Simulation summary

optB88-vdW//rev-vdW-DF2 gives the reaction Rh(EtCp)(cod)* → Rh(cod)* + (EtCp)* on Rh(111) precovered with 5.7 NH per nm² (1.57 nm² cell, cod: 1,5-cyclooctadiene) (remark: the same calculation in rev-vdW-DF2 missed its lab check on clean surfaces' barriers; the clean surface's value is doubtful; the saddle is mainly another motion than the bond's breaking; it binds differently on the clean surface) a transition-state energy relative to that on the clean surface, both referenced to the gas phase of 1.01 eV.
TASK predicts that N-vacancy defect near the interface between Al2O3 and GaN(0001) (Al2O3/GaN interface 2, nitrogen-polar (000-1) orientation of the GaN, 0.9 Å into the GaN) (remark: one site in one model; shallow levels aren't counted; includes a wider rearrangement of the stack; the defect moves or rebonds away from this site) has a stable charge state at the VBM of GaN of 3 e and a thermodynamically stable charge state at E_F = E_CBM in GaN of 1 e.